{"compound": "PbMg4Ti5O16", "space_group": "Cm", "system": "(010) surface", "method": "r2SCAN", "γ_surf [J/m^2]": 1.2}
{"compound": "NaBa16Ag7Sc8O32(111) surface", "space_group": "I4/mmm", "method": "r2SCAN", "γ_surf [J/m^2]": 0.9}
{"compound": "La5Au2(201) surface", "space_group": "C2/c", "method": "r2SCAN", "remark": "perhaps lowered by a distortion", "γ_surf [J/m^2]": 0.9}
{"compound": "alpha-SnSe", "method": "vdW-DF3-opt2", "E_form [eV atom⁻¹]": -0.5, "lab value": "formation enthalpy = -21.5 kcal/mol (298 K)"}
{"compound": "GaGeSb", "space_group": "P-3m1", "system": "(01-13) surface", "method": "r2SCAN+rVV10", "γ_surf [J/m^2]": 0.8}
{"compound": "Ba2MnRuO6(11-20) surface", "space_group": "R-3m", "method": "r2SCAN", "γ_surf [J/m^2]": 1.0}
{"compound": "α-Gd2Mo3O12", "method": "r2SCAN", "remark": "the magnetic order is undecided", "net magnetic moment μ [μB per atom]": 0.8}
{"compound": "HfVIr(103) surface", "space_group": "Imma", "method": "r2SCAN", "γ_surf [J/m^2]": 2.8}
{"compound": "ScPdGa", "space_group": "Pnma", "method": "r2SCAN", "modulus of rigidity [GPa]": 35, "Young's modulus [GPa]": 96}
{"compound": "Zr2Tc(001) surface", "space_group": "Cmcm", "method": "r2SCAN", "vacuum work function [eV]": 4.1}
{"compound": "HfMoO4", "space_group": "Cmmm", "method": "HSE06", "calculated bandgap [eV]": 1.1}
{"compound": "Ti5NbRh6", "space_group": "Immm", "method": "r2SCAN", "net magnetic moment μ [μB per atom]": 0.0}